Computed values

ScZrNi4Al2 in P-6m2, (10-11) surface, ending in Al over Zr by r²SCAN -> E$_{vac}$ − E$_{F}$ 3.67 eV